isolated ZnO(101̄0) slab of 6 cation planes built from the P6_3mc wurtzite phase, 2×1 lateral cell (34 Å²), no adsorbates, 1 substitutional Be at Zn sites, dopants in the subsurface cation layer by LDA on r2SCAN+rVV10 geometries (remark: not checked against measurements) → solution energy (taking up wurtzite BeO and giving off wurtzite ZnO) 0.540 eV per Be, change in vacuum-level offset upon doping (face nearer the dopants minus far face) 0.06 eV
a free-standing (001) film of 6 cation layers cut from monoclinic (P21/c) ZrO2, 2×1 cell, bare, doped with 1 Be for Zr and 1 O vacancy per 54 Å² cell, dopants in the second cation layer by one-shot HSE06 on r2SCAN+rVV10 orbitals and geometries (remark: not checked against measurements) → dopant solution energy per Be atom, wurtzite BeO consumed and monoclinic ZrO₂ released 1.718 eV per Be